Calculated properties

Task: estimate the PET-MAD-S 1.6 (machine-learned potential) result for Zr₂SnPtS₈ (space group C2/m).
Answer: bulk modulus B_0 44 GPa

Task: estimate the BLYP+D3(BJ) result for the V_Zn× defect in Be₃ZnO₄ (space group I-42m) (+0.5% biaxial strain in the (001) plane, 32-atom supercell).
Answer: total magnetic moment per cell 2 μ_B and maximum local spin moment 0.438 μ_B

Task: estimate the MACE-MPA-0 (machine-learned potential) result for Ge2Sb2Te5 (space group Cm).
Answer: mean atomic volume 32.5 Å3/atom

Q: What does GLLB-SC give for the (111) surface of C (space group Fd-3m) (4.1 Å film, hydrogen-capped)?
A: The calculated bandgap is 6.42 eV.
In the lab, C (diamond, Fd-3m) shows a band gap of 5.47 eV (undoped).

Task: estimate the PBEsol result for a neutral Mg-on-Cu antisite (13-fold site) in MgCu (space group P4mm) (24-atom cell).
Answer: D(E) averaged from about 0.4 eV below to about 0.4 eV above E_F 0.307 states/eV per atom

Task: estimate the PBE result for cubic perovskite BaTiO₃.
Answer: lattice parameter along the a axis 4.017 Å, density 5.973 g/cm^3, average nearest-neighbor distance ⟨d_NN⟩ 2.175 Å and mean nearest-neighbour (NN) distance of titanium for a coordination number of 6 2.009 Å
Experiment gives it a = 4.01 Å (cubic perovskite, just above 120 C) and a density of 6.02 g/cm³ (cubic).

Q: What does PBE give for fcc Ni?
A: The D(E) averaged from about 0.4 eV below to about 0.4 eV above E_F is 1.537 states/eV per atom, the spin polarisation in the vicinity of the Fermi level is -69.00 % and the maximum local spin moment is 0.657 μ_B.
Experiment gives it an ordered moment of 0.6 μB (fcc, for Ni, 0 K, neutron diffraction).

Q: What does PBEsol give for Cu₄InGa₃O₈ (space group P-3m1)?
A: The lattice parameter along the a axis is 3.050 Å and the lattice parameter c is 22.96 Å.

Task: estimate the PBEsol result for GdCl3 (space group P63/m).
Answer: maximum local spin moment 6.791 μ_B

Q: What does LDA give for ZrSnSe₄ (space group P2/m)?
A: The D(E) averaged from about 0.2 eV below to about 0.2 eV above E_F is 0.265 states/eV per atom.

Task: estimate the LAK result for Ti₃ZrCrN₅ (space group Cm) (remark: doubtful: it includes the strain energy of another functional's geometry).
Answer: formation energy per atom -1.52 eV/atom

Task: estimate the HSE06@PBE result for 2H-GeC(10-10) (H-terminated 16.9 Å slab).
Answer: electron affinity (EA) 1.47 eV